| Compound | Space group | Case | Method | Result |
|---|---|---|---|---|
| Nb₆PdHg | Pm3̄ | - | DFT-LDA | volumetric mass density 10.54 g/cm^3; density of states at the Fermi level 1.50 per eV per atom |
| Hf₂BBi | R3̄m | - | r²SCAN+rVV10 | V/N 19 A^3/atom |
| cubic perovskite RbPbCl3 | Pm-3m | - | HSE06 hybrid DFT | theoretical smallest valence-to-conduction band separation at the same k-point 2.65 eV |
| Zr2N2S | P63/mmc | - | r2SCAN meta-GGA | largest principal effective mass of holes 0.57 m_e; VB1–VB2 splitting at the VBM 0.86 eV; minimum energy separation to the next conduction band for states near the CBM 0.38 eV; minimum VB1–VB2 splitting over states near the VBM 0.70 eV |
| W₂CoP₃ | R3̄m | - | r2SCAN meta-GGA | E_f -0.3 eV/atom |
| AgSn₃P₄ | Pm3̄m | (110) surface plane | DFT (PBEsol) | work function 4.4 eV |
| NaBaAgZn | R3m | - | r2SCAN meta-GGA | volumetric mass density 4.56 g/cm^3; energy relative to competing phases 108 meV/atom; cohesive energy (E_coh) 1.96 eV/atom; density of states at the Fermi level 0.53 per eV per atom |
| LiZr2S4 | P2/m | - | r2SCAN meta-GGA | volumetric mass density 3.70 g/cm^3; energy relative to competing phases 7 meV/atom; cohesive energy (E_coh) 5.33 eV/atom; density of states at the Fermi level 0.35 per eV per atom |
| NaTlSe | F-43m | - | r2SCAN meta-GGA | magnetic moment per atom 0.0 μB/atom |
| ZrTeI | P3m1 | - | vdW-DF3-opt2 | volumetric mass density 6.30 g/cm^3; energy relative to competing phases 76 meV/atom; density of states at the Fermi level 0.70 per eV per atom |
| La₂CBr | P3̄m1 | - | r2SCAN meta-GGA | E_f -1.1 eV/atom |
| KCdAs | P4/nmm | - | r2SCAN meta-GGA | volumetric mass density 4.54 g/cm^3; energy relative to competing phases -102 meV/atom; cohesive energy (E_coh) 2.16 eV/atom |